Calculated properties

crystal & case & method & remark & closest Ir-Cu separation at the solute atom [Å] & q$_{Bader}$ of the Ir solute [e] & m$_{Hirshfeld}$ of the Ir solute [Bohr magnetons] & site volume of the Ir solute from Voronoi tessellation [Å^3] \\
\hline
Ir at the coincidence interface of Cu(111) with N-terminated TiN(111) & most stable site, one solute atom per 0.66 nm², matched at 4:3 surface cells, rotated by 30°, TiN strained by -2.4% and -2.4% & DFT-r2SCAN & an idealized interface, with no sites tried inside the TiN & 2.55 & -0.66 & 0.00 & 12.0 \\